Simulation summary

Fe-Pt-Pd-Ni compound Fe$_{2}$PtPdNi$_{8}$ (Pm) by DFT (PBE) -> average distance from Fe to its 12 nearest neighbors 2.540 Å
Ni$_{6}$Pd$_{3}$CoFeMn (Pm) by DFT (PBEsol) -> average distance from Fe to its 12 nearest neighbors 2.550 Å, average distance from Co to its 12 nearest neighbors 2.539 Å
Mn-Fe-Pt-Ni compound MnFe$_{3}$Pt$_{5}$Ni$_{7}$ (P2) by DFT (PBEsol) -> average distance from Fe to its 12 nearest neighbors 2.586 Å, average distance from Mn to its 12 nearest neighbors 2.623 Å
Ni$_{8}$PdPtCoFe (Pm) by DFT (PBE) -> average distance from Fe to its 12 nearest neighbors 2.550 Å, average distance from Co to its 12 nearest neighbors 2.514 Å
Fe-Pt-Ni compound Fe$_{5}$Pt$_{3}$Ni$_{4}$ (Pm) by DFT (PBEsol) -> average distance from Fe to its 12 nearest neighbors 2.580 Å